Calculated properties

amorphous SiO₂ with 4.1 OH/nm², reaction C2F3O2* + H2O → CF3COOH + OH* at a full inhibitor layer of CF3COOH (bound by CF3COOH + OH* → C2O2F3* + H2O; 3.4 per nm²), 1.45 nm² of surface per supercell | r2SCAN+rVV10 (remark: this method missed its lab check on layers' densities and losses; one patch of a glass that a learned potential made; the slab has a lower form) | energy change of reaction from isolated reactants to adsorbed products -0.44 eV | reaction energy from the separated reactants to the separated products 0.40 eV | overall energy change from isolated reactants to isolated products (with annealing of the surface) 0.01 eV | desorption energy E_des of the gas-phase product 0.84 eV
Si(110) at 1 ML H coverage (one H on every top-layer Si), reaction Si-H* + Ge2H6 → Si-GeH2(GeH3)* + H2, 1.25 nm² of surface per supercell | HSE06-D3(BJ)//r2SCAN+rVV10 (remark: not checked against measurements) | energy change of reaction from isolated reactants to adsorbed products -0.52 eV | reaction energy from the separated reactants to the separated products -0.46 eV | desorption energy E_des of the gas-phase product 0.06 eV
amorphous HfO₂ with 6.7 OH/nm², reaction O-H* + HfCp(OMe)3 → O-Hf(C5H5)(OMe)2* + MeOH (HfCp(OMe)3 = (cyclopentadienyl)trimethoxohafnium) at a full inhibitor layer of aniline (bound by aniline + OH* → C6H6N* + H2O; 4.2 per nm²), less one molecule per cell,, 1.19 nm² of surface per supercell | r2SCAN+rVV10 (remark: not checked against measurements; one patch of a glass that a learned potential made) | energy change of reaction from isolated reactants to adsorbed products -1.56 eV | reaction energy from the separated reactants to the separated products -0.90 eV
bare tungsten(110), reaction WF6 → WF5* + F* at a full inhibitor layer of acetylacetone (enol) (bound by Hacac → C5H7O2* + ½ H2; 2.7 per nm²), less one molecule per cell,, 1.48 nm² of surface per supercell | rev-vdW-DF2//r2SCAN+rVV10 (remark: not checked against measurements) | energy change of reaction from isolated reactants to adsorbed products -3.50 eV
bare molybdenum(110), reaction Hf(MeCp)2Me2 → HfC12H13* + H* + CH3* + CH3* (in which further bonds part too; Hf(MeCp)2Me2 = dimethylbis(methylcyclopentadienyl)hafnium), 1.12 nm² of surface per supercell | optB88-vdW//r2SCAN+rVV10 (remark: not checked against measurements; other bonds change too) | energy change of reaction from isolated reactants to adsorbed products -3.34 eV
Si₀.₅Ge₀.₅(100):OH,H with OH on Si and H on Ge in each dimer, alternating sides along the row, reaction O-H* + MoF6 → O-MoF5* + HF, 1.22 nm² of surface per supercell | HSE06-D3(BJ)//r2SCAN+rVV10 (remark: not checked against measurements; one random arrangement of the alloy) | reaction energy from the separated reactants to the separated products -1.00 eV
H-terminated 4H-SiC(0001) (one H per surface Si atom), reaction Si-H* + MoCl5 → Si-Cl* + MoHCl4, 0.98 nm² of surface per supercell | optB88-vdW//r2SCAN+rVV10 (remark: not checked against measurements; on the hexagonally stacked one of this polytype's two terraces) | energy change of reaction from isolated reactants to adsorbed products -0.70 eV | reaction energy from the separated reactants to the separated products -0.22 eV | desorption energy E_des of the gas-phase product 0.48 eV
amorphous Al₂O₃ with 7.2 OH/nm², reaction [C6H6N]* + GaCl3 → Cl* + [C6H6N]GaCl2 at a full inhibitor layer of aniline (bound by aniline + OH* → C6H6N* + H2O; 4.5 per nm²), less one molecule per cell,, 1.11 nm² of surface per supercell | optB88-vdW//r2SCAN+rVV10 (remark: not checked against measurements; one patch of a glass that a learned potential made; the slab has a lower form) | reaction energy from the separated reactants to the separated products 0.44 eV
bare Rh(111), reaction [C6H6N]* + Ru(tmm)(CO)3 → [C6H6N]Ru(tmm)(CO)2* + CO (Ru(tmm)(CO)3 = tricarbonyl(trimethylenemethane)ruthenium) at a full inhibitor layer of aniline (bound by aniline → C6H6N* + ½ H2; 3.0 per nm²), less one molecule per cell,, 0.99 nm² cell | rev-vdW-DF2//r2SCAN+rVV10 (remark: not checked against measurements; its electronic state is in doubt; r2SCAN+rVV10's magnetism here may be an artefact) | energy change of reaction from isolated reactants to adsorbed products -1.38 eV | reaction energy from the separated reactants to the separated products 0.34 eV
Ru(0001) surface covered by disordered RuO₂ with 3.8 OH/nm² (Ru native-oxide model), reaction Ru(EtCp)2 → C14H17Ru* + H* (by C-H scission; Ru(EtCp)2 = bis(ethylcyclopentadienyl)ruthenium) at a full inhibitor layer of bis(dimethylamino)dimethylsilane (bound by SiMe2(NMe2)2 + H* → SiC4H12N* + C2H7N; 1.9 per nm²), less one molecule per cell,, 1.57 nm² of surface per supercell | rev-vdW-DF2//r2SCAN+rVV10 (remark: not checked against measurements; its electronic state is in doubt; one patch of a glass that a learned potential made) | energy change of reaction from isolated reactants to adsorbed products 0.29 eV
bare copper(111), reaction CoCp(CO)2 → Co(C5H5)(CO)* + CO* (CoCp(CO)2 = dicarbonyl(cyclopentadienyl)cobalt) at a full inhibitor layer of acetylacetone (enol) (bound by Hacac → C5H7O2* + ½ H2; 2.7 per nm²), 1.48 nm² of surface per supercell | rev-vdW-DF2//r2SCAN+rVV10 (remark: not checked against measurements; the inhibitors move aside, over an unknown barrier) | energy change of reaction from isolated reactants to adsorbed products -0.34 eV
wz-CoO(0001) with 5.7 bridging OH nm⁻², as a model of the native oxide on cobalt, reaction MoO2Cl2 → MoO2Cl* + Cl* at a full inhibitor layer of 3-hexyne (bound by hexyne + H* → C6H11*; 2.8 per nm²), less one molecule per cell,, 1.40 nm² of surface per supercell | optB88-vdW//r2SCAN+rVV10 (remark: not checked against measurements; a surface atom is drawn up, over an unknown barrier; the reference layer relaxed to a lower form; this method nearly closes the oxide's gap) | energy change of reaction from isolated reactants to adsorbed products -2.05 eV
adsorbate-free (010) face of NiSi (Miller indices referred to the Pnma cell with b shortest), reaction MoO2Cl2 → MoOCl2* + O*, 1.13 nm² of surface per supercell | rev-vdW-DF2//r2SCAN+rVV10 (remark: not checked against measurements; other bonds change too; the slab has a lower form) | energy change of reaction from isolated reactants to adsorbed products -2.05 eV
hydroxylated monoclinic ZrO₂(1̄11) facet bearing 4.5 bridging OH groups per square nanometer, reaction O-[C5H13O2Si]* + MoCl5 → O-MoCl4* + [C5H13O2Si]Cl* at a full inhibitor layer of trimethoxy(propyl)silane (bound by Si(nPr)(OMe)3 + H* → SiC5H13O2* + CH4O; 2.3 per nm²), less one molecule per cell,, 1.33 nm² of surface per supercell | r2SCAN+rVV10 (remark: not checked against measurements; other bonds change too) | energy change of reaction from isolated reactants to adsorbed products -2.53 eV
amorphous WO₃ with 4.1 OH/nm² (model of the native oxide on W), reaction [C2H5O]* + MoCl5 → Cl* + [C2H5O]MoCl4 at a full inhibitor layer of ethanol (bound by EtOH + OH* → C2H5O* + H2O; 3.4 per nm²), less one molecule per cell,, 1.46 nm² of surface per supercell | HSE06-D3(BJ)//r2SCAN+rVV10 (remark: not checked against measurements; one patch of a glass that a learned potential made) | energy change of reaction from isolated reactants to adsorbed products -0.69 eV | reaction energy from the separated reactants to the separated products 0.26 eV
bare ruthenium(0001), reaction C2H5S* → C2H5* + S* at a full inhibitor layer of diethyl sulfide (bound by Et2S → C2H5S* + C2H5*; 2.5 per nm²), 1.57 nm² of surface per supercell | rev-vdW-DF2//r2SCAN+rVV10 (remark: r2SCAN+rVV10 missed its lab check on layers' densities and losses; the products may lie far above their lowest places) | reaction energy before product desorption -0.35 eV